Simulation summary

* Al3 Mo1 Y2 in R-3m: PET-OMat-S (machine-learned potential) bulk modulus B 88 GPa
* Mo4 Nb1 Ru1 in P3m1: PET-MAD-S 1.6 (machine-learned potential) bulk modulus B 176 GPa
* Ca1 Ga2 Pb1 Pd1 in I4mm: PET-OMat-S (machine-learned potential) bulk modulus B 53 GPa
* N1 Sc1 Zr1 in P-6m2: HSEsol bulk modulus B 135 GPa
* Yb4Ag3PtSb4 in P-43m: PET-OMat-S (machine-learned potential) bulk modulus B 63 GPa
* Ca2PtAu in P4/mmm: PET-OMat-S (machine-learned potential) bulk modulus B 58 GPa
* Bi1 O6 Sb1 Sr2 in R-3: SevenNet-l3i5 (machine-learned potential) bulk modulus B 119 GPa
* Hf1 In1 Li1 Pt1 in F-43m: DFT (PBEsol) bulk modulus B 138 GPa
* ordered Ti2Ge0.5Si0.5C in P-6m2: PET-OMat-S (machine-learned potential) bulk modulus B 161 GPa
* ordered Mg0.5Zn0.5Se0.75Te0.25 in Cm: DFT (PBEsol) bulk modulus B 50 GPa
* Cd1 I4 Li2 in I-42m: B3LYP+SOC bulk modulus B 8 GPa
* Hf2PtNi in Amm2: DFT (PBEsol) bulk modulus B 178 GPa
* Ni4GaAl3 in P4/mmm: DFT (PBEsol) bulk modulus B 175 GPa
* Al1 Mg4 in I4/m: PET-MAD-S 1.6 (machine-learned potential) bulk modulus B 43 GPa
* Ca3SeC3 in P-6m2: WC bulk modulus B 63 GPa
* Hg3 Se1 Te5 Zn3 in Pmm2: Stillinger-Weber (force field) bulk modulus B 49 GPa
* Fe2 P1 Si1 Y1 in I4mm: SevenNet-l3i5 (machine-learned potential) bulk modulus B 144 GPa
* Cu1 Fe1 Zn2 in P4/mmm: DFT (PBEsol) bulk modulus B 147 GPa
* Al1 Au1 Te4 Zn2 in I-42m: HISS bulk modulus B 55 GPa
* Au2 Bi2 Si1 in P21/m: PET-OMAD-S (machine-learned potential) bulk modulus B 54 GPa
* Ba3 Hf2 O9 Zr1 in Cmmm: DFT (PBEsol) bulk modulus B 167 GPa
* Ba1 Cu1 O2 Se1 Sr1 in I4/mmm: DFT (PBEsol) bulk modulus B 69 GPa
* HfSiC2 in Pmc21: SevenNet-0 (machine-learned potential) (remark: doubtful: the cell is unstable against strain in DFT) bulk modulus B 176 GPa
* Cl5 In1 K2 in C2: PET-MAD-S 1.6 (machine-learned potential) bulk modulus B 10 GPa